According to HSE06 on r2SCAN geometries, an O atom (bonded to 1 In, 1 Ga and 1 Zn; 2.85 Å from the defect) at interstitial H (charge -1; as a hydroxyl; nearest metals Ga at 2.5 Å, In at 2.7 Å, In at 2.9 Å, In at 2.9 Å and In at 2.9 Å) in a-In–Ga–Zn–O with cation ratio In:Ga:Zn = 10:1:1 (remark: such values missed their lab check; a learned potential made the glass; metals trap two of the electrons, and in HSE06 such forms are almost never as stable as charge +1; the sign means little, as η is near 1) has a NQCC C_Q for ¹⁷O of -4.36 MHz. At the HSE06 on r2SCAN geometries level, an O atom (bonded to 1 In and 3 Zn; 3.39 Å from the defect) at an O vacancy holding two H (charge 0; as two H on metals; the missing O was bonded to 2 In and 2 Zn; nearest metals Zn at 2.1 Å, Zn at 2.1 Å, In at 2.2 Å, In at 2.8 Å and Zn at 3.2 Å) in a-InZnO (In:Zn = 1:5) (remark: such values missed their lab check; a learned potential made the glass) shows a NQCC C_Q for ¹⁷O of -2.56 MHz. According to r²SCAN, an O atom (bonded to 2 In and 1 Zn at 1.91 to 2.10 Å) in a-InZnO (In:Zn = 1:2) (melt-quench model no. 5, without defects) (remark: such values missed their lab check; a learned potential made the glass) has a NQCC C_Q for ¹⁷O of 4.84 MHz and an asymmetry parameter η of the electric field gradient tensor of 0.25. At the HSE06 on r2SCAN geometries level, an O atom (bonded to 2 In and 2 Zn at 2.00 to 2.13 Å) in a-InZnO (In:Zn = 2:1) (melt-quench model no. 8, without defects) (remark: such values missed their lab check; a learned potential made the glass) shows a NQCC C_Q for ¹⁷O of -2.87 MHz.